Crystal; Case; Method; Silicon–chlorine distance for the bond that the reaction forms [Å]; MBO of the Si–Cl bond that forms in the reaction
WH3Cl3···SiH3Cl product complex formed by gas-phase ligand exchange between WH2Cl4 and SiH4; singlet; ωB97X-V; 2.06; 1.09